Calculated properties

formula, symmetry, system, theory, magnetic moment [μB/atom]
ZnV2O4, I41/amd, +2% biaxial strain in the (100) plane, hybrid DFT (HSE06), 0.00